Computed values

Formula  Symmetry  Case  Functional  Remark  Result
Pt6PdFe2  C2/m, No. 12  -  EAM (force field)  -  incompressibility 274 GPa
NpPSe  P4/nmm, No. 129  -  PET-OMat-S (machine-learned potential)  -  incompressibility 73 GPa
Ti2ZrBa3O9  Amm2, No. 38  at 3 GPa  r2SCAN+rVV10  -  computed Eg (direct) 2.628 eV
GeP2O6F2  P-3  -  LDA  -  computed Eg (direct) 5.185 eV
Zr2NiAu  Pmc21  -  HSE06  -  D(E) averaged from about 0.2 eV below to about 0.2 eV above EF 0.721 states/eV per atom
ReTi2S2Se4  P3m1  -  SOGGA  doubtful: it includes the strain energy of another functional's geometry  E_form -0.75 eV atom⁻¹
Mo2TaHfZr4C8  C2/m, No. 12  +1% biaxial strain in the (001) plane  r²SCAN  -  lattice constant a 11.30 angstrom; lattice constant b 6.519 angstrom; c 6.467 angstrom; volumetric mass density 8.680 g/cm^3; average distance from each atom to its closest neighbor 2.271 angstrom; minimum distance from Zr to its nearest neighbors 2.310 angstrom
HgZnSb  P63mc, No. 186  -  PBEsol  -  volumetric mass density 9.066 g/cm^3; average distance from each atom to its closest neighbor 2.810 angstrom; lattice constant a 4.155 angstrom; c 9.500 angstrom; avg. NN distance at the Hg site (7 neighbors) 2.936 angstrom
MoSeTe  Pm  -1.5% biaxial strain in the (001) plane  rev-vdW-DF2  -  atomic volume 23.1 Å3/atom
ZnPt2CaGe  P4/nmm, No. 129  -  PET-OMat-S (machine-learned potential)  -  C44 35.01 GPa; Poisson's ratio (Voigt–Reuss–Hill average) 0.387; longitudinal sound velocity vl (polycrystalline) 3.672 km/s; polycrystalline transverse sound velocity 1.579 km/s; Debye temperature (elastic) 199.5 K
quaternary Heusler CoFeCrGe  -  -  LDA  -  lowest q = 0 optical phonon frequency ν_opt (minus sign if imaginary) 233.7 cm^-1
InTi2N MAX phase  -  -1.6% uniaxial strain along [1-100]  PET-OMAD-S (machine-learned potential)  -  atomic volume 13.9 Å3/atom
MnInOSe  P4/nmm, No. 129  -  PET-OMat-S (machine-learned potential)  without LO-TO splitting  highest phonon wavenumber at q = 0 (without LO–TO splitting) 432 cm^-1
CF3I  Cmce, No. 64  at 1.5 GPa  r2SCAN+rVV10  -  conduction-band effective mass 6.02 m₀
Ti5Mo2  I4/mmm  -  r²SCAN  -  D(E) averaged from about 0.2 eV below to about 0.2 eV above EF 1.496 states/eV per atom
Cr8VTaHf2  P-4m2, No. 115  -  r²SCAN  -  E_form 0.12 eV atom⁻¹
GaCuTeS  Cc, No. 9  +1% biaxial strain in the (001) plane  HSE06  -  atomic volume 23.1 Å3/atom
RhMo  P4/mmm, No. 123  -2.4% biaxial strain in the (001) plane, other dimensions held  MN12-SX  -  D(E) averaged from about 0.2 eV below to about 0.2 eV above EF 0.353 states/eV per atom; Fermi-surface average of vF 10.36 10⁵ m/s
InRu4Ti  F-43m, No. 216  -  PBEsol  -  incompressibility 230 GPa
SnCdSTe  I-4m2, No. 119  -  PET-OMat-S (machine-learned potential)  without LO-TO splitting  highest phonon wavenumber at q = 0 (without LO–TO splitting) 178 cm^-1
Ge3Si3C8  R3m  -  HSE06  -  computed Eg (direct) 1.558 eV
Al7Ir2Ca  I4/mmm, No. 139  -  rev-vdW-DF2  doubtful: it includes the strain energy of another functional's geometry  E_form -0.52 eV atom⁻¹
AuPd6Pt  P4/mmm, No. 123  -  r²SCAN  -  D(E) averaged from about 0.2 eV below to about 0.2 eV above EF 1.794 states/eV per atom
Al3CuCo4  R-3m, No. 166  -  r²SCAN  -  atomic volume 11.1 Å3/atom
C6Br6  P21/c, No. 14  on the lattice of C6I6  rVV10  -  conduction-band effective mass 0.60 m₀
MnNaCs2H6  P-3m1, No. 164  +3% biaxial strain in the (0001) plane  AM05  -  atomic volume 20.8 Å3/atom
LaAlSe3  Pm-3m  -  SevenNet-l3i5 (machine-learned potential)  -  incompressibility 77 GPa
HgCu2GeSe2Te2  P1, No. 1  -  PBEsol  -  E_form -0.13 eV atom⁻¹
In2GaSe2S  P3m1  at 1 GPa  HSE06+D3  -  c 24.39 angstrom
HfSr2SbO6  P21/c, No. 14  -  r²SCAN  -  volumetric mass density 6.825 g/cm^3; average distance from each atom to its closest neighbor 2.170 angstrom; lattice constant a 5.798 angstrom; lattice constant b 5.840 angstrom; c 10.05 angstrom; conventional-cell β 125.2 degrees
Zr4PSe5  C2/m, No. 12  +2.4% biaxial strain in the (001) plane  BEEF-vdW  -  computed band-gap energy 0.00 eV
RhRuMnGe  F-43m, No. 216  -  LDA  without LO-TO splitting  highest phonon wavenumber at q = 0 (without LO–TO splitting) 248 cm^-1